Within harmonic transition-state theory on RPBE//rev-vdW-DF2, the reaction Ru(EtCp)(dmpd)* → Ru(CH3C(CH)CHC(CH2)CH3)(EtCp)* + H* on Ru(0001) precovered with 7.5 CO per nm² (1.59 nm² cell, dmpd: 2,4-dimethylpentadienyl) (remark: any barrier to entering the layer is left out; may be too fast, as any rise to the separated fragments isn't counted) is found to have a log10 of the reactive sticking coefficient at 300 °C, neglecting site blocking by the layer of -29.1. HF-induced B–O bond rupture in aqueous solution for the borosilicate glass model B(OH)2-OSi(OH)3 (2 added explicit waters, c(etchant) = 1 mol/L, along the associative path) was studied in LC-ωPBE-D3(BJ)/SMD//B3LYP-D4 (remark: this method missed its lab check), where its Gibbs energy of activation at 25 °C taken as the largest increase from the reactants or any preceding minimum equals 62.8 kJ/mol and its log₁₀(k_TST/s⁻¹) per bond (25 °C, [etchant] = 1 M) equals 1.8. the aqueous cleavage of the Si-N bond of SiF3-NHSi(OH)3 (a cluster model of silicon nitride) by water (3 further explicit waters, in pure water, associative path) was studied in ωB97M-V/SMD//B3LYP-D4 (remark: this method missed its lab check), where its Gibbs free energy of association of the separated reactants into the reactant complex at 25 °C equals 5.6 kJ/mol, its Gibbs free energy change at 25 °C from the separated reactants to transition state 1 (Si-O bond-forming step) equals 17.9 kJ/mol, its G_rel of the 1st intermediate (adduct, T = 25 °C, referenced to separated reactants) equals 2.7 kJ/mol, its relative Gibbs energy of the adduct INT2 (25 °C, separated reactants as zero) equals 9.3 kJ/mol, its free energy of the third activated complex (H transfer) relative to the sum of the individual reactant free energies at 25 °C equals 16.8 kJ/mol and its ΔG(INT3, adduct) vs. separated reactants at 25 °C equals -15.1 kJ/mol. Within r2SCAN, zinc on the carbon site (ZnC) in hexagonal WC [P-6m2] (chemical potentials bounded by the elemental phases or spontaneous vacancy formation, competing compounds not considered) (remark: not checked against measurements) is found to have a defect formation energy of dissolved Zn, W-rich chemical potentials, bulk Zn reference of 6.48 eV and a defect formation energy of dissolved Zn, C-rich chemical potentials, bulk Zn reference of 6.94 eV. Sn on Zr's site in monoclinic ZrO2 [P21/c] (charge -1, spin 1/2, about C1 symmetry, nucleus: O with 2 Zr at 2.01 to 2.12 Å and 1 Sn at 2.07 Å, 2.07 Å from the atom with the most spin) was studied in HSE06 (remark: this charge is never the stable one), where its ¹⁷O A_iso equals -63.7 MHz, its uniaxial hyperfine constant b of the oxygen-17 nucleus (A∥ = a + 2b) equals -9.29 MHz, its e²qQ/h for ¹⁷O equals -2.12 MHz, its nuclear quadrupole coupling asymmetry η equals 0.43, its site spin magnetisation (Voronoi-cell integration) equals 0.061 electrons and its PAW-sphere s spin population of the atom equals 0.007 electrons. the reaction in water of the HF2⁻ anion with the silicon nitride model compound Si(NHSiH3)(OH)2-NHSiH3 to break the Si–N bond (3 added explicit waters, c(etchant) = 1 mol/L, along the associative path) was studied in ωB97M-V/SMD//B3LYP-D4 (remark: this method missed its lab check), where its electronic energy of the first transition state (Si-F bond formation) relative to the separated reactants equals -20.1 kJ/mol, its relative electronic energy of the first intermediate (adduct, separated reactants = 0) equals -52.1 kJ/mol, its ΔE(TS2, 2 H transfers) relative to separated reactants equals -23.6 kJ/mol, its E_elec rel. to isolated reactants (2nd intermediate, adduct) equals -81.2 kJ/mol and its electronic energy of INT3 (adduct) relative to the separated reactants equals -83.6 kJ/mol. the ZrF4-then-SiH3N(CH3)2 thermal ALD process for ZrSi2 on Si-terminated ZrSi2(021) (axes c < a < b) (doses: 10 Pa for 2 s then 100 Pa for 10 s, with 5 s purges) was studied in a mean-field microkinetic model on RPBE//rev-vdW-DF2 (worse than guessing on published processes) (remark: this model missed its lab check; saturation is unsure, as dense layers rebuild the surface; no growth of ZrSi2; that may be false, as this functional puts deposition too far uphill), where its net Si atom uptake per ALD cycle at 100 °C equals 0.00 atoms/nm², its net Zr atom uptake per ALD cycle at 100 °C equals 0.00 atoms/nm², its net Si atom uptake per ALD cycle at 200 °C equals 0.00 atoms/nm², its net Zr atom uptake per ALD cycle at 200 °C equals 0.00 atoms/nm², its net Si atom uptake per ALD cycle at 300 °C equals 0.00 atoms/nm² and its net Zr atom uptake per ALD cycle at 300 °C equals 0.00 atoms/nm². Within RPBE//r2SCAN+rVV10, the reaction Cu* + 2 Cl* + Hdmae(g) → Cu vacancy + CuCl(dmae)(g) + HCl(g) (dmae = 2-dimethylaminoethoxide) at a top Cu atom (originally bonded to 4 Cl) on CuCl2 (001) (1.67 nm² slab cell) (remark: r2SCAN+rVV10 missed its lab check on which materials etch; a lower magnetic state may exist; its electronic state is in doubt) is found to have an energy of the overall reaction per atom removed of 1.40 eV. B on N's site next to Be on B's site in h-BN [P63/mmc] (at the measured lattice, charge 0, spin 1/2, about Cs symmetry, nucleus: N with 3 B at 1.44 to 1.45 Å, 3.33 Å from the atom with the most spin, mean of 2 alike) was studied in HSE06, where its a_iso(¹⁴N) equals 2.41 MHz, its ¹⁴N anisotropic hyperfine constant b (A∥ = a + 2b) equals 0.80 MHz, its ¹⁴N nuclear quadrupole coupling constant equals -0.09 MHz, its site spin magnetisation (Voronoi-cell integration) equals 0.015 electrons, its PAW-sphere s spin population of the atom equals 0.001 electrons and its N_p↑ − N_p↓ in the atom's PAW sphere equals 0.009 electrons. Within LAK on r2SCAN geometries, Zn2SnO4 (P4122) with Si on 12.5% of the Zn sites (3.1×10²¹ cm⁻³) (periodic array of neutral dopants, site beside 4 O, at the undoped r2SCAN lattice, site symmetry 1, no spin-orbit coupling) (remark: not checked against measurements) is found to have a calculated intrinsic band gap of the host material of 2.266 eV. a shorted Hf0.5Zr0.5O2 FeCAP (Pca21 phase, (001) orientation) with IrAl(110) on both sides (8 cation planes thick, ordered alloy, CsCl-type IrAl strained to fit the film, abrupt single-domain model, polarization counted from cubic fluorite, polarized from bottom to top, with one O moved from the film's outermost layer into the electrode at the top interface, one per 79 Å², neutral cell) was studied in r2SCAN+rVV10 (remark: not checked against measurements; an electrode reconstructed; the defect may be spread over several sites), where its nearest Al distance from the moved O, relaxed geometry equals 1.79 Å. A C atom (in CHO2; bonded to H and 2 O) of reacted HCOOH (split into CHO2 (on Zn) and H (on O)) on bare (10-10) facet of hexagonal wurtzite ZnO (θ = 0.75 nm⁻²) was studied in HSE06 ΔSCF on r2SCAN+rVV10 geometries (remark: not checked against measurements; other products may be lower; less sure, as electrons probably drifted into a level that the hole pulls down), where its C 1s XPS peak shift on the binding-energy scale (zero at C bonded to H and 2 O in gas-phase HCOOH) equals -1.97 eV. An N atom (bonded to 2 C, and to Si of the surface) of intact adsorbed 1,2,4-triazole on a-SiO2 (4.1 F/nm²) (θ = 0.69 nm⁻²) was studied in r2SCAN ΔSCF on r2SCAN+rVV10 geometries (remark: not checked against measurements; one small patch, and a learned potential made the glass; the surface is metastable, as it has a lower form), where its core-level N 1s binding-energy shift (relative to N bonded to 2 C in gaseous triazole) equals 1.47 eV, its initial-state part of the N 1s shift (relative to N bonded to 2 C in gaseous triazole) equals 2.46 eV and its final-state (screening) part of the N 1s shift (relative to N bonded to 2 C in gaseous triazole) equals -0.99 eV. An ordered monolayer of the carboxylic acid C11H5F17O2 (R-COOH → RCOO* + ½ H2, R = 1H,1H,2H,2H-perfluorodecyl) on bare Al(111) surface (2.42 × 10¹⁴ molecules/cm², 1 per cell) was studied in rev-vdW-DF2 (remark: not checked against measurements), where its substrate work function before coating equals 4.27 eV. the reactant complex of the gas-phase ligand exchange WH3(O)Cl + BH3 → WH4(O) + BH2Cl (singlet) was studied in ωB97X-V, where its B–Cl separation for the bond created by the reaction equals 3.59 Å and its B-Cl Mayer bond order (bond formed by the reaction) equals 0.00. Within G0W0@ωB97X-D3(BJ)//ωB97X-D3(BJ), gaseous NiH(dmamp) (name: (1-dimethylamino-2-methyl-2-propoxo)hydridonickel) (remark: not checked against measurements) is found to have a binding energy of occupied level 13, counted from the highest, with levels of like energy grouped of 11.8 eV, a binding energy of occupied level 14, counted from the highest, with levels of like energy grouped of 11.9 eV, a binding energy of occupied level 15, counted from the highest, with levels of like energy grouped of 12.0 eV, a binding energy of occupied level 16, counted from the highest, with levels of like energy grouped of 12.3 eV, a binding energy of occupied level 17, counted from the highest, with levels of like energy grouped of 12.3 eV and a binding energy of occupied level 18, counted from the highest, with levels of like energy grouped of 12.6 eV. the reaction Rh(acac)(cod)* + O* → Rh(CH3C(O)CHC(CH2)O)(cod)* + OH* on Rh(211) (acac: acetylacetonate, cod: 1,5-cyclooctadiene) was studied in rev-vdW-DF2 (remark: this method puts whole depositions too far uphill), where its energy change of the surface reaction, each species adsorbed on its own equals -0.64 eV. Within HSE06, the hydrogen–titanium complex (H(i)–Ti(Mg)) in periclase (MgO) (0 charge state, S = 1/2, symmetry close to Cs) is found to have a total net spin on hydrogen atoms of 0.01 electrons, a total net spin on magnesium atoms of 0.01 electrons, a total net spin on oxygen atoms of 0.08 electrons and a total net spin on titanium atoms of 0.89 electrons. An O atom (bonded to 3 Al at 1.74 to 1.79 Å; 2.9 Å from the defect's centre; 1.2 Å into the amorphous Al2O3 from the interface at the N face (000-1) of Al0.25Ga0.75N) at an N dangling bond (backed by three Al) with S in place of the N (charge 0; 0.7 Å into the Al0.25Ga0.75N from the interface at the N face (000-1) of Al0.25Ga0.75N) in a stack of Al2O3/Al0.25Ga0.75N(0001) stack was studied in PBEsol ΔSCF on HSE06 geometries (remark: atoms' shifts narrowly missed their lab check; one small model of the interface; the glass has partly ordered), where its change in the same atom's O 1s binding energy on introducing the defect equals -0.17 eV, its O 1s ΔBE, initial-state part (with defect minus without, same atom) equals -0.20 eV and its final-state relaxation contribution to the O 1s BE shift vs. the same atom with no defect equals 0.03 eV. Be-substituted cubic BN (F-43m) ([Be] = 1.3×10²¹ cm⁻³, 1.56% of B sites) (periodically repeated neutral dopants, lattice constants fixed at the undoped r2SCAN values, no SOC) was studied in TASK on r2SCAN geometries (remark: not checked against measurements), where its ΔE_V on doping (host-core aligned) equals 0.095 eV, its spectral weight retained by the valence band edge equals 94 %, its Be share of the VB edge equals 1.2 %, its energy shift of the bottom of the conduction band on doping, with the cores of the host atoms lined up equals 0.063 eV, its band-unfolding weight of the CBM state equals 99 % and its projection of the CBM state onto Be equals 0.6 %. Within r2SCAN+rVV10//rev-vdW-DF2, Al(N(CH3)2)Cl adsorbed on Al/Cu-terminated θ-CuAl2(101) (remark: the same calculation in rev-vdW-DF2 missed its lab check) is found to have an E_f [Al(s)/CH4(g)/NH3(g)/HCl(g)/H2(g) references] of -0.96 eV. nitrogen on the oxygen site with added hydrogen near the interface of a-HfO2 on a-InGaZn4O7 (at a depth of 0.5 Å in amorphous InGaZn4O7 from interface 1) was studied in HSE06 (remark: one site in one model; the defect moves or rebonds away from this site; its depth differs with its charge; the passivant doesn't stay bonded at the defect; includes a wider rearrangement of the stack; not checked against measurements), where its DFT reaction energy of passivation against H2 molecules, E_F at mid-gap in amorphous InGaZn4O7 (negative values exothermic) equals -1.16 eV. Within r2SCAN, an O atom (neighbours Ga at 1.82 Å (which has 4 O), Zn at 1.93 Å (4 O), In at 2.17 Å (4 O); 3.04 Å from the defect) at an O vacancy holding one H (charge 0; as H on metal; the missing O was bonded to 1 In and 2 Zn; nearest metals Zn at 1.7 Å, Zn at 2.0 Å, In at 2.3 Å, Zn at 3.0 Å and Zn at 3.1 Å) in a-InGaZnO (In:Ga:Zn = 1:1:2) (remark: a learned potential made the glass; this form is never the stable one in HSE06) is found to have an integrated s spin density within the atom's PAW sphere of 0.011 electrons and a n_p↑ − n_p↓ within the atomic PAW sphere of 0.107 electrons. the second transition state in the aqueous cleavage of the Si-O bond of Si(OH)2F-OH by HO2⁻ (keeping its O-O bond) (3 further explicit waters, etchant at 1 mol/L, associative path; at this point: Si-O breaks and H transfer) was studied in ωB97M-V/SMD//B3LYP-D4, where its Si(central)–O(leaving) Wiberg index equals 0.23, its IAO charge on the central Si atom equals 1.93 e and its charge of the departing O atom in the intrinsic atomic orbital basis equals -0.79 e. The reaction Zr(dmae)* + F* + Hdmae(g) → Zr(dmae)2* + HF(g) (dmae = 2-dimethylaminoethoxide) at the added Zr atom (originally bonded to 6 F) on β-ZrF4(100) with one added ZrF4 unit (1.54 nm² cell) was studied in ωB97M-V//r2SCAN+rVV10 (remark: not checked against measurements), where its ΔE_rxn for the ligand-uptake step equals -0.70 eV. A Zn atom (bonded to 4 O; 3.91 Å from the defect) at an O vacancy holding one H (charge -1; as H on metal; the missing O was bonded to 1 In and 2 Zn; nearest metals Zn at 1.6 Å, Zn at 1.8 Å, In at 1.8 Å, Zn at 2.8 Å and In at 2.9 Å) in amorphous In-Ga-Zn oxide (In:Ga:Zn = 1:1:4) was studied in LAK on r2SCAN geometries (remark: such values missed their lab check; a learned potential made the glass; metals trap two of the electrons, and in HSE06 such forms are almost never as stable as charge +1), where its ⁶⁷Zn C_Q equals -13.0 MHz. Within r2SCAN, Si substituted at the Ni position in non-crystalline Ni60Nb40 (averaged over sites) (remark: not checked against measurements; a learned potential made the glass; only 2 sites gave a value; sites were chosen for an easy hop of the host's atom) is found to have a solute–vacancy binding energy for an adjacent Ni vacancy (positive = attraction) of 0.03 eV and a barrier to jump into a neighbouring Ni vacancy of 0.24 eV. OH* on Ir(111) with C5H5 preadsorbed at 1.9 nm⁻² (slab cell with a surface area of 1.61 nm²) was studied in rev-vdW-DF2 (remark: the layer has a lower arrangement that the search missed), where its total net Bader charge summed over the adsorbate atoms equals -0.48 e, its ΔΦ_ads equals 0.09 eV and its highest adsorbate normal-mode frequency (harmonic approximation) equals 3612 cm-1. CH-substituted 1T-ZrSe2 single layer, CH on the Se sublattice, free-standing was studied in HSE06 (remark: such sites, shapes and spins missed their lab check), where its total spin moment, charge state +1 equals 0.0 μB and its total spin moment, charge state -1 equals 0.0 μB. Within r2SCAN+rVV10//rev-vdW-DF2, the reaction MoO2I2(g) → Mo(s) + I2(g) + O2(g) (remark: this method missed its lab check, putting depositions too far uphill) is found to have a ZPE-uncorrected reaction energy (electronic energies only) of 5.47 eV, a ΔG_rxn (200 °C, each gas at 1 bar) of 4.88 eV, a ΔG_rxn (300 °C, each gas at 1 bar) of 4.77 eV and a ΔG_rxn (400 °C, each gas at 1 bar) of 4.65 eV. Within HSE06 on r2SCAN+rVV10 geometries, 2H-phase MoTe2 (P63/mmc) with 2.08% Sb-for-Te substitution (dopant concentration 5.4×10²⁰ cm⁻³) (bulk layered material, ordered neutral dopants, lattice constants fixed at pristine r2SCAN+rVV10 values, SOC neglected) (remark: this method missed its lab check) is found to have an optical effective mass along c of the undoped host in the rigid-band approximation at the same hole concentration of 2.13 mₑ and an optical effective mass in the plane normal to c of the pure host with the Fermi level rigidly shifted to give the same hole density of 0.909 mₑ. Within PBEsol ΔSCF on r2SCAN+rVV10 geometries, a C atom (in C7H20NSi, which has no bond to the surface; bonded to 3 H and Si; C-Si 1.85 Å; one of 2 alike) of reacted SiMe3(NEt2) (turned into C7H20NSi (with H from the slab, with no bond to the surface)) on OH-terminated anatase TiO2(001) (4.7 terminal OH nm⁻²) (θ = 0.78 nm⁻²) (remark: not checked against measurements; the real surface's full reconstruction is left out; other products may be lower) is found to have a core-level C 1s binding-energy shift (relative to C bonded to 3 H and Si in gaseous SiMe3(NEt2)) of 0.56 eV.